Calculated properties

compound & symmetry & case & theory & remark & theoretical bandgap [eV] \\
\hline
K$_{2}$NaAu$_{3}$C$_{6}$ & C2/m & - & HSE06 & - & 2.4 \\
TbPd2Ge2 & I4/mmm & (100) surface, 8.4 Å film & r2SCAN & - & 0.0 \\
LaAuSi(11-20) surface & P-6m2 & thickness t = 8.6 Å & MS1 & - & 0.0 \\
W2SeTe3 & Pmc21 & sheet, 1 layer & HSE12s & - & 1.5 \\
Sc$_{2}$InGaO$_{6}$ & R-3 & - & WC & - & 3.4 \\
CoSnF$_{6}$(10-10) surface & R-3 & thickness t = 6.0 Å & PBEsol+DMFT & - & 3.9 \\
RuCoGa$_{2}$ & Fm-3m & - & HSE12s & - & 0.0 \\
MgY$_{3}$N & - & (10-10)-cut slab, slab thickness ca. 8 Å, Miller indices {211} referred to the underlying cubic lattice & HSE06 & - & 0.0 \\
Sb6S2Se2Te5 & C2/m & - & HSE06+D3(BJ) & - & 0.5 \\
IrCo$_{7}$Ni$_{2}$ & C2/m & - & HSE06 & - & 0.0 \\
CsKAgSb(110) surface & Ama2 & thickness t = 12.8 Å & HISS & doubtful: the gap is so narrow that the bands may be crossed or inverted & 0.1 \\
Ca4S3 & R-3m & - & PBEsol & - & 0.0 \\
CaZnAs(100) surface & C2/m & thickness t = 9.8 Å & HSE06 & - & 0.0 \\
Y$_{5}$Bi$_{4}$Te(100) surface & I4/m & thickness t = 9.8 Å & r2SCAN & - & 0.0 \\
Hf$_{5}$In$_{3}$ & - & (110)-cut slab, film thickness ~11 Å, {100}-oriented with respect to the parent cubic axes, Sn in place of the outermost In & v2-sregTM & - & 0.0 \\
CaNiGe(100) surface & P4/nmm & thickness t = 6.2 Å & HISS & - & 0.0 \\